With r2SCAN, we obtain for the (110) surface plane of cubic CdHf3N (No. 221) an E_surf of 2.06 J/m2. Calculations on the (101) surface plane of orthorhombic Sm2BaTe4 (No. 62) with r2SCAN yield an E_surf of 0.54 J/m2. With r2SCAN, we obtain for the (10-11) surface plane of hexagonal Pt2Si3 (No. 194) an E_surf of 1.26 J/m2. With r2SCAN+rVV10, we obtain for the (100) surface plane of tetragonal Ga2CuAsTe2 (No. 119) an E_surf of 0.65 J/m2. With r2SCAN+rVV10, we obtain for the (111) surface plane of orthorhombic SO2 (No. 41) (remark: may be polar) an E_surf of 0.25 J/m2. Calculations on the (11-2) surface plane of monoclinic SnGaCa2N (No. 11) with r2SCAN+rVV10 yield an E_surf of 0.74 J/m2. Calculations on the (111) surface plane of orthorhombic VO (No. 59) with r2SCAN+U yield an E_surf of 1.93 J/m2. With r2SCAN, we obtain for the (100) surface plane of triclinic Nb48Si15P (No. 1) an E_surf of 2.55 J/m2. Calculations on the (01-15) surface plane of rhombohedral InCdAsTe (No. 160) with r2SCAN+rVV10 yield an E_surf of 0.62 J/m2. Calculations on the (10-10) surface plane of trigonal Mg2BaO3 (No. 164) (alternative termination) with r2SCAN (remark: perhaps lowered by a distortion) yield an E_surf of 0.59 J/m2. Calculations on the (210) surface plane of cubic perovskite TaSrO3 (No. 221) with r2SCAN yield an E_surf of 1.16 J/m2. With r2SCAN, we obtain for the (111) surface of HfTi3O8 (P2/c) an E_surf of 1.11 J/m2. With r2SCAN, we obtain for the (116) surface plane of tetragonal Ga2CuTe4 (No. 121) an E_surf of 0.33 J/m2. Calculations on the (110) surface of ZrW2 (Fd-3m) with r2SCAN yield an E_surf of 3.19 J/m2. With r2SCAN+U+rVV10, we obtain for the (100) surface plane of cubic NiO an E_surf of 1.41 J/m2. With r2SCAN, we obtain for the (10-2) surface plane of monoclinic IrLa2Ge (No. 11) an E_surf of 0.87 J/m2.